Simulation summary

| compound | space group | case | method | result |
|---|---|---|---|---|
| Ir<sub>2</sub>PtAl<sub>3</sub> intermetallic | P4/mmm, tetragonal | - | r2SCAN | atomic volume 13.8 Å³ per atom |
| CaN<sub>4</sub>Sc<sub>2</sub>Si | Cmcm, orthorhombic | neutral scandium-site vacancy, 48-atom simulation cell, with respect to the elemental phases | MACE-MPA-0 (machine-learned potential) | ΔE<sub>f</sub> 6.54 eV |